DFT results

crystal  case  theory  remark  reactant complex energy with respect to the isolated molecule and the empty glass [eV]
hydrogenated amorphous SiCN with 39 atomic percent hydrogen (simulated as Si36N22C28H54)  reaction Si-CH3 + NH3 → Si-NH2 + CH4 of one molecule with one Si-CH3 bond, for one 1.86 Å Si–C bond selected for low transition-state energy, attacked Si coordinated by 2 N and 2 C, leaving C by 3 H and 1 Si, at 110°, 111° and 112° to the breaking bond  r2SCAN+rVV10  not checked against measurements; the glass is a bond-switching model  -0.38
non-crystalline Si2N2O  reaction Si-O + H2 → Si-H + H-O of one molecule with one Si-O bond, single site chosen for a low-energy transition state: bond length 1.63 Å, Si under attack with 3 O and 1 N neighbors, departing O with 2 Si neighbors and a bond angle of 120°  r2SCAN+rVV10  not checked against measurements; a learned potential made the glass  -0.12
BSG dielectric containing four boron atoms per 15 silicon atoms (represented by Si30B8O72)  reaction Si-O + HF → Si-F + H-O of one molecule with one Si-O bond, one typical bond, r = 1.63 Å, θ(Si–O–Si) = 126°, nearest neighbors of attacked Si: 4 O, of leaving O: 2 Si  PBE0-D3(BJ) on r2SCAN+rVV10 geometries  not checked against measurements; the glass is a bond-switching model  -0.28
bridged organosilica glass (SiCOH) with 25% CH2 and 75% O bridges (simulated as Si32C16O48H32)  reaction Si-C + H2 → Si-H + H-C of one molecule with one Si-C bond, single typical site: bond length 1.86 Å, Si under attack with 2 O and 2 C neighbors, departing C with 2 H and 2 Si neighbors and angles to the bond of 107°, 110° and 115°  rev-vdW-DF2 on r2SCAN+rVV10 geometries  not checked against measurements; the glass is a bond-switching model  -0.02
phosphosilicate glass (PSG) with P:Si = 1:8 (Si32P4O74 model)  reaction P-O + HF → P-F + H-O of one molecule with one P-O bond, local environment of one typical 1.55 Å bond: 4 O around the attacked P, 1 P and 1 Si around the departing O, with a 147° bond angle at the latter  r2SCAN on r2SCAN+rVV10 geometries  not checked against measurements; the glass is a bond-switching model  -0.50
organosilicate glass (SiCOH) with one methyl group to each Si (modelled as Si22C22O33H66)  reaction Si-O + H2O → Si-OH + H-O of one molecule with one Si-O bond, at one 1.62 Å bond picked for a low transition state, with the attacked Si bonded to 3 O and 1 C, and the leaving O to 2 Si at an angle of 152° to the bond  r2SCAN on r2SCAN+rVV10 geometries  not checked against measurements; the glass is a bond-switching model  -0.10
amorphous Si:H at 10 at.% H concentration (cell composition H12Si108)  reaction Si-Si + H2 → Si-H + H-Si of one molecule with one Si-Si bond, one site selected for a low TS, d(Si–Si) = 2.34 Å, neighbors: 4 Si (attacked atom), 4 Si (leaving atom), angles to the bond at the leaving atom = 93°, 104°, 139°  r2SCAN on r2SCAN+rVV10 geometries  not checked against measurements; a learned potential made the glass; some cells of the glass have a lower form  0.31
non-crystalline SiO2  reaction Si-O + H2 → Si-H + H-O of one molecule with one Si-O bond, single site chosen for a low-energy product: bond length 1.64 Å, Si under attack with 4 O neighbors, departing O with 2 Si neighbors and a bond angle of 157°  rev-vdW-DF2 on r2SCAN+rVV10 geometries  not checked against measurements; a learned potential made the glass  0.15